DFT results

Br-passivated 2×1 Si(100) surface with each dimer atom capped by a single Br, one impact of a neutral 5 eV H atom, incident along the normal, aimed at a point 0.1 Å from the highest Si atom, on a line that passes 0.77 Å from Br 2.1 Å above the top and 0.10 Å from Si at the top, slab at 0 K by RPBE on r²SCAN geometries (remark: not checked against measurements; a longer run might end differently; one trajectory, not a mean) → lasting energy change (of the relaxed slab holding the H and whatever left it, at rest, over the untouched slab and the free projectile) -0.68 eV